DFT results

crystal; space group; system; theory; remark; result; experiment
C40 vanadium disilicide; -; double counting: fixed, kelvin: 600, wavelength: 633; r2SCAN+DMFT at 600 K with a fixed double counting, paramagnetic, from the conductivity under 0.5 eV; -; plasma energy of the conductivity under 0.5 eV by DMFT 3.37 eV; -
rocksalt yttrium monosulfide; -; -; anisotropic Eliashberg theory in r2SCAN; -; superconducting temperature by anisotropic Eliashberg theory in r2SCAN 4.9 K; superconducting temperature 1.9 K (NaCl type, 10% vacancies)
Mg2GeO4; Fd-3m; -; strained cells' levels (r2SCAN, without spin-orbit coupling); -; electrons' deformation potential 5.9 eV; -
cubic Lu3Os3Ga8Sb; Pm-3m, cubic; -; DFT-r2SCAN; -; bulk modulus 138 GPa; -
Ag2CdSiS4; Pmn21; -; Boltzmann equation in r2SCAN; -; "share of the lattice thermal conductivity that is tunnelling between modes at 300 K by the Boltzmann equation in r2SCAN 18.88 %; ratio of the best direction's lattice thermal conductivity to the worst's at 300 K by the Boltzmann equation in r2SCAN 1.37; lattice thermal conductivity in its worst direction at 300 K by the Boltzmann equation in r2SCAN 0.62 W/(m K); mean width of the phonons, as a share of their frequency, at 300 K by the Boltzmann equation in r2SCAN 4.85 %; mean lattice thermal conductivity at 300 K by the Boltzmann equation in r2SCAN 0.76 W/(m K); mean lattice thermal conductivity in r2SCAN at 300 K in grains of 20 nm 0.406 W/(m K)"; -
monoclinic CuCrTeO6; P21, monoclinic; -; r2SCAN+U; the magnetic order is undecided; magnetic moment 0.0 μB/atom; -
orthorhombic ZnAlAsS; Pmn21, orthorhombic; -; r2SCANh; -; formation energy -0.8 eV/atom; -
BiAs2Te3; P-3m1; -; r2SCAN+rVV10; -; "shear modulus 23 GPa; Young's modulus 57 GPa"; -
In2TeS4; I4/m; -; DFT-HSE06; -; "least vertical distance from the electrons' band to the next, near its edge, in HSE06, up to 5 eV 0.93 eV; mean mass of the heavier carrier in HSE06 2.815 mₑ"; -
monoclinic CrPSe3; C2/m, monoclinic; -; DFT-HSE06; -; computed band gap 0.5 eV; -
monoclinic Sn2MoO5; P21/c, monoclinic; -; DFT-HSE06; -; computed least direct gap 2.20 eV; -
YAgF4; P4/mmm; -; PBE0; without LO-TO splitting; highest zone-center phonon 420 cm-1; -